Computed values

crystal & system & functional & pre-recoil average Bader net charge of the oxygen atoms bonded to it [e] \\
\hline
rearranged form of bare monoclinic HfO2(001), then modified (O replaced by 2 Cl: 5.7 per nm²) & recoil ejection of HfCl2 from the surface, kick along the outward normal to the group HfCl2 as a whole, which has 1 Hf-O and 2 Hf-Cl bonds to the surface and whose Hf lies 1.98 Å below the highest atom, 1.06 nm² cell at 0 K & r2SCAN meta-GGA & -1.29 \\